{"formula": "monoclinic PtSeTe", "sg": "P2_1/m", "case": "(010)-oriented surface, 9.8-Å-thick slab", "xc": "r2SCAN", "remark": "doubtful: it includes the strain energy of another functional's geometry", "surface energy [J/m2]": 0.88}
{"formula": "tetragonal Zn4YSr3", "sg": "P4/mmm", "case": "(110)-oriented surface, 13.2-Å-thick slab", "xc": "vdW-DF-C09", "remark": "doubtful: it includes the strain energy of another functional's geometry", "surface energy [J/m2]": 1.08}
{"formula": "rhombohedral NiCoFe2", "sg": "R3m", "case": "(11-20)-oriented surface, 7.4-Å-thick slab", "xc": "MACE-MPA-0 (machine-learned potential)", "remark": "doubtful: the cells may differ in a second way, such as a distortion that only some of them made, so their differences needn't come from the stated change", "surface energy [J/m2]": 2.37}
{"formula": "BaAuSn3", "sg": "I4mm", "case": "(100) surface, 10.0 Å film", "xc": "PBEsol", "surface energy [J/m2]": 0.54}
{"formula": "orthorhombic IrTi3O", "sg": "Cmcm", "case": "(110)-oriented surface, 11.4-Å-thick slab", "xc": "r2SCAN+rVV10", "remark": "doubtful: it includes the strain energy of another functional's geometry", "surface energy [J/m2]": 2.50}
{"formula": "tetragonal RuCrNb2", "sg": "P4/mmm", "case": "(110)-oriented surface, 4.4-Å-thick slab", "xc": "r2SCAN+SOC", "surface energy [J/m2]": 2.44}
{"formula": "monoclinic Zn5Cu6Ge", "sg": "P2/m", "case": "(001)-oriented surface, 12.7-Å-thick slab", "xc": "r2SCAN", "surface energy [J/m2]": 1.18}
{"formula": "rhombohedral Ag2AuSr", "sg": "R3m", "case": "(11-20)-oriented surface, 7.0-Å-thick slab", "xc": "PET-OMat-S (machine-learned potential)", "surface energy [J/m2]": 0.64}
{"formula": "hexagonal Bi2ZnSc6", "sg": "P-62m", "case": "(10-10)-oriented surface, 20.2-Å-thick slab", "xc": "LDA", "remark": "doubtful: it includes the strain energy of another functional's geometry", "surface energy [J/m2]": 1.15}
{"formula": "trigonal MoW2Ta3", "sg": "P3m1", "case": "(11-20)-oriented surface, 9.1-Å-thick slab", "xc": "EAM (force field)", "surface energy [J/m2]": 2.22}
{"formula": "hexagonal Cu2Si", "sg": "P-62m", "case": "(10-10)-oriented surface, 21.9-Å-thick slab", "xc": "PBEsol", "surface energy [J/m2]": 1.30}
{"formula": "trigonal In2GeSTe2", "sg": "P3m1", "case": "(11-20)-oriented surface, 4.1-Å-thick slab", "xc": "PBEsol", "surface energy [J/m2]": 0.18}